Computed values

optB86b-vdW predicts that the CoGe(0 0 1) surface (No. 62) (6.0 Å film) (remark: doubtful: it includes the strain energy of another functional's geometry) has a γ$_{surf}$ of 2.0 J/m². DFT (r2SCAN) predicts that magnesium on the aluminum site (MgAl) (site 4 of 4) in In$_{3}$Al$_{4}$As$_{4}$Sb$_{3}$ (No. 8) (1 in 12) has a lattice constant a of 7.411 angstrom, a length of lattice vector b of 4.279 angstrom, a lattice constant c of 24.91 angstrom, an average distance from the dopant site to its 4 nearest neighbors of 2.740 angstrom and an atomic volume change ΔΩ/Ω$_{0}$ of 0.444 %. DFT (PBEsol) gives the (100) surface of CoPt2Ni4 (C2/m) (8.4 Å film) a magnetic moment per atom of 0.8 Bohr magnetons per atom. DFT (PBEsol) predicts that Sr$_{4}$IrPd (No. 15) has an E$_{f}$ of -0.2 eV atom⁻¹. r2SCAN+SOC gives arsenic on the germanium site (AsGe) in HfTi$_{9}$Ge$_{6}$ (No. 149) (1 in 12) a near-Fermi-level density of states (DOS, window half-width ≈ 0.4 eV) of 0.696 states/eV per atom. rMS-RPBEl gives aluminum on the silicon site (AlSi) in YSi$_{2}$ (No. 191) (1 in 24) (remark: doubtful: it includes the strain energy of another functional's geometry) an energy of substitution of -0.2 eV. DFT (PBEsol) gives a neutral missing lead atom (VPb) in K$_{2}$PbSeTe (No. 11) (40-atom cell) (remark: doubtful: the moment doesn't fit the electron count, so bands are partly filled on this k-mesh) a net magnetic moment of the simulation cell (spin only) of 0.742 μ_B and a maximum atom-resolved spin moment of 0.378 μ_B. TASK predicts that FeWO$_{4}$Cl (No. 129) (remark: not the ground state; doubtful) has an average electron effective mass of 1.70 m₀. hybrid DFT (HSE06) predicts that gallium on the tungsten site (GaW) in WRh$_{3}$ (No. 194) (8.33% Ga) has a near-Fermi-level density of states (DOS, window half-width ≈ 0.4 eV) of 0.514 states/eV per atom. PET-OMat-S (machine-learned potential) gives Co$_{2}$Ni$_{7}$PtPd$_{2}$ (No. 107) a Debye temperature from elastic constants of 405.4 K. r2SCAN+SOC predicts that the AuCuSn$_{2}$(11$\bar{2}$0) surface (No. 148) (11.0 Å film) (remark: doubtful: it includes the strain energy of another functional's geometry) has a γ$_{surf}$ of 0.7 J/m². MACE-MPA-0 (machine-learned potential) predicts that TiMoCu (No. 129) has a cell volume per atom of 15 A^3/atom. SCAN+rVV10 gives a neutral Sb-on-Lu antisite in Ba2LuSbO6 (Fm-3m) (40-atom cell) a calculated largest spacing between adjacent energy levels near the Fermi level of 2.580 eV and a calculated energy gap between occupied and unoccupied states of 2.580 eV. PET-MAD-S 1.6+D3(BJ) (machine-learned potential) predicts that chlorine on the selenium site (ClSe) (site 7 of 8) in HfZr$_{2}$TiSe$_{8}$ (No. 156) (1 in 32) has an energy of substitution of -0.8 eV. DFT (r2SCAN) predicts that the La$_{2}$BiS(10$\bar{1}$0) surface (No. 166) (7.6 Å film) has a γ$_{surf}$ of 1.0 J/m². SCAN gives KNa$_{2}$YBrCl$_{5}$ (No. 1) (remark: doubtful) a m$_{h}$* (harmonic average over directions) of 4.041 m₀. DFT (LDA) predicts that a neutral missing nitrogen atom (VN) (next to 2 Ge, 1 Hf and 1 Si) in HfGe$_{3}$Si$_{2}$N$_{8}$ (No. 160) (28-atom cell, from the pure elements) (remark: doubtful: it includes the strain energy of another functional's geometry) has a formation energy E$_{f}$ of 3.1 eV. CAM-B3LYP gives Hg substituting for Ag in Sr2AgO2Br (R-3m) (1 in 4) a calculated energy gap between occupied and unoccupied states of 4.039 eV, a net magnetic moment of the simulation cell (spin only) of 1 μ_B and a maximum atom-resolved spin moment of 0.256 μ_B. DFT (PBEsol) predicts that LaZnNiGe$_{2}$ (No. 119) (remark: without LO-TO splitting) has an ω$_{max}$(Γ) of 242 cm⁻¹. r2SCAN+rVV10 predicts that a neutral tungsten antisite on the sulfur site (WS) (site 5 of 7) in W$_{3}$MoS$_{7}$Se (No. 6) (24-atom cell, from the pure elements) has a formation energy E$_{f}$ of 6.5 eV. rVV10 gives B₂TeSeS₂ (P1̄) a cell volume per atom of 24 A^3/atom. hybrid DFT (HSE06) gives the Sc$_{2}$W$_{2}$C$_{3}$(0 0 1) surface (No. 12) (10.3 Å film) a near-Fermi-level density of states (DOS, window half-width ≈ 0.2 eV) of 0.513 states/eV per atom. DFT (r2SCAN) predicts that Ba$_{3}$ReO$_{6}$ (No. 87) has a magnetic moment per atom of 0.1 Bohr magnetons per atom. DFT (PBEsol) predicts that the (100) surface of Rh3In (I4/mmm) (5.9 Å film) has an E$_{vac}$ − E$_{F}$ of 4.9 eV. DFT (PBEsol) gives Hf substituting for Co in Co2B (I4/mcm) (1 in 16) a lattice constant a of 4.974 angstrom, a lattice constant c of 4.264 angstrom, an average distance from the dopant site to its 15 nearest neighbors of 2.541 angstrom and an atomic volume change ΔΩ/Ω$_{0}$ of 4.882 %. hybrid DFT (HSE06) gives MoWCo$_{4}$Ni$_{2}$ (No. 65) a calculated E$_{g}$ of 0.0 eV. DFT (LDA) gives a neutral missing antimony atom (VSb) in Ga$_{4}$PAs$_{2}$Sb (No. 38) (32-atom cell) (remark: doubtful: the moment doesn't fit the electron count, so bands are partly filled on this k-mesh) a net magnetic moment of the simulation cell (spin only) of 0.564 μ_B and a maximum atom-resolved spin moment of 0.054 μ_B. HSE06+D3(BJ) gives a 2D slab of ZrNb$_{2}$Te$_{6}$ (No. 12) (2 layers) an E$_{vac}$ − E$_{F}$ of 4.9 eV. DFT (r2SCAN) gives a neutral N vacancy (site 2 of 3) in Hf6NbC4N3 (Cm) (42-atom cell) a near-Fermi-level density of states (DOS, window half-width ≈ 0.4 eV) of 0.197 states/eV per atom. r2SCAN-L gives a neutral missing hafnium atom (VHf) (site 2 of 3) in Hf$_{5}$NbRu$_{6}$ (No. 71) (24-atom cell) a near-Fermi-level density of states (DOS, window half-width ≈ 0.4 eV) of 0.295 states/eV per atom. rMS-RPBEl gives SnZrBr$_{6}$ (No. 148) a m$_{h}$* (harmonic average over directions) of 1.338 m₀. hybrid DFT (HSE06) gives Cs$_{3}$Li$_{3}$Fe$_{3}$AsS$_{5}$ (No. 1) (far pair) (remark: doubtful) a calculated largest spacing between adjacent energy levels near the Fermi level of 1.070 eV.